Compound, Space group, Method, Calculated band gap [eV]
HgLiB3O6, #4, DFT-HSE06, 5.23